melt-quenched amorphous InGaZnO4 (quench rate 270 K/ps), Ga atom (neighbours O at 1.83, 1.84 and 1.89 Å; H at 1.65 Å; nearest metal Ga at 3.06 Å; 1.65 Å from the defect) at an O vacancy holding two H (charge 0; as two H on metals; the missing O was bonded to 1 In, 1 Ga and 2 Zn; nearest metals Ga at 1.9 Å, Zn at 2.1 Å, Zn at 3.1 Å, In at 3.3 Å and In at 3.4 Å) | r²SCAN (remark: not checked against measurements; a learned potential made the glass; includes a lasting rearrangement of the glass; with the core hole its sign may differ) | initial-state Ga 1s binding energy relative to the average for gallium in the defect-free film 0.25 eV | initial-state gallium 1s core-electron binding energy minus that of the same atom without the defect -0.08 eV
amorphous form of Ga2O3, Ga atom (bonded to 6 O; 3.52 Å from the defect) at interstitial H (charge +1; as a hydroxyl; nearest metals Ga at 2.3 Å, Ga at 2.4 Å, Ga at 2.4 Å, Ga at 2.8 Å and Ga at 3.0 Å) | r²SCAN (remark: not checked against measurements; a learned potential made the glass; without the cell's charged background, about 0.2 eV higher per unit of positive charge; with the core hole its sign may differ) | initial-state Ga 1s binding energy relative to the average for gallium in the defect-free film -0.46 eV | initial-state gallium 1s core-electron binding energy minus that of the same atom without the defect 0.05 eV